ordered Hf₀.₂₅Ti₀.₇₅N (space group R-3m) by DFT-PBEsol -> ΔH_f -1.94 eV atom⁻¹
Ga4TeSeS2 (space group P3m1), +1.5% biaxial strain in the (0001) plane by rVV10 (remark: without LO-TO splitting) -> highest phonon wavenumber at q = 0 (without LO–TO splitting) 292 1/cm
CCdGeS (space group Pmm2) by DFT-r2SCAN -> softest optical mode frequency at q = 0 (negative if unstable) 98.01 1/cm
CoAuCu2Sn4 (space group P3m1), -1% uniaxial strain along [11-20] by DFT-PBE -> N(E) within ~0.2 eV of E_F 0.430 states/eV per atom, E_strained − E_unstrained 0.490 meV per atom, uniaxial stress (tension positive) -0.793 GPa
Al₃In₃N₅P (space group P3m1), biaxial ε_∥ = +2.4%, (0001) plane by DFT-r2SCAN -> lattice parameter a 3.462 angstrom, length of lattice vector c 16.88 angstrom, theoretical density 4.990 g/cm^3, average nearest-neighbour interatomic distance 2.017 angstrom, smallest first-neighbour distance of phosphorus 2.418 angstrom, longest P bond length in the first coordination shell 2.556 angstrom
HfN₅Ta₂Zr₂ (space group R-3m) by PET-MAD-S 1.6 (machine-learned potential) -> average volume per atom 11.4 A^3/atom
Ba2PbSnO6 (space group P4/mmm), +0.5% biaxial strain in the (001) plane by DFT-PBEsol (remark: doubtful) -> N(E) within ~0.2 eV of E_F 0.050 states/eV per atom
cubic F₂Sr (space group Fm-3m) by SCAN -> calculated energy gap 7.32 eV
Pt₂Se₄Te₂V (space group P-3m1), biaxial ε_∥ = +1%, (0001) plane by PBE+D3(BJ) -> strain component in the direction normal to (0001) -1.256 %
CoLaO₃ (space group Imma) by DFT-PBE -> longest La bond length in the first coordination shell 2.516 angstrom
L10 GaMn (space group P4/mmm), external pressure of 3 GPa by DFT (LDA) -> average volume per atom 12.2 A^3/atom
Cu3O2Se (space group P-6m2), at 7.5 GPa by DFT-PBEsol -> calculated energy gap 0.00 eV
Mg4HfSiO8 (space group F-43m) by DFT-PBEsol -> softest optical mode frequency at q = 0 (negative if unstable) 149.2 1/cm, average high-frequency dielectric constant 3.342, isotropically averaged refractive index n(λ → ∞) 1.828, extraordinary minus ordinary refractive index 0.000
C₂Mn₅ScSn₂ (space group I4/mmm), biaxial ε_∥ = +0.75%, (110) plane by DFT-PBE -> strain component in the direction normal to (110) -0.916 %
ordered In₀.₇₅Ga₀.₂₅Se₀.₇₅S₀.₂₅ (space group P3m1), +1.6% uniaxial strain parallel to [11-20] by PBE+D3(BJ) -> hole effective mass (harmonic mean over directions) 0.119 m_0, E_strained − E_unstrained 1.293 meV per atom, uniaxial stress (tension positive) 0.955 GPa
ordered MoS₀.₅Te₁.₅ (space group Imm2), biaxial ε_∥ = -1%, (010) plane by r2SCAN+rVV10 -> longest Te bond length in the first coordination shell 2.733 angstrom, strain component in the direction normal to (010) 0.552 %
ordered Sn₀.₅Ge₀.₅S (space group Pmn2₁) by PBEsol0 -> calculated minimum direct energy gap 2.198 eV
SnSrHf2O6 (space group Pmm2) by DFT-PBE -> softest optical mode frequency at q = 0 (negative if unstable) 48.66 1/cm
ordered Sn₀.₃₇₅Si₀.₆₂₅ (space group C2/c) by DFT-PBE -> smallest first-neighbour distance of silicon 2.360 angstrom, longest Si bond length in the first coordination shell 2.668 angstrom
half-Heusler GeHfPt (space group F-43m) by DFT-PBE -> K_0 150 GPa
CGe₂O₆ (space group C2) by PBE+rVV10L -> conduction-band effective mass 0.51 m_0
CoTe₂ (space group Pa-3) by SevenNet-l3i5 (machine-learned potential) (remark: doubtful: it includes the strain energy of another functional's geometry) -> ΔH_f -0.19 eV atom⁻¹; vs experiment: CoTe2 (Pnnm): formation enthalpy -19.5 kcal/mol, or -0.282 eV/atom (measured at 603-723 K, corrected to 298 K with estimated heat capacity change, emf cell)
Cd₃Hg₂Te₇Zn₂ (space group R3m), biaxial ε_∥ = +1.5%, (0001) plane by DFT-PBE (remark: doubtful: the gap is so narrow that the bands may be crossed or inverted) -> calculated energy gap 0.02 eV
PbMg2I6 (space group R3m) by PET-MAD-S 1.6+D3(BJ) (machine-learned potential) -> average volume per atom 36.4 A^3/atom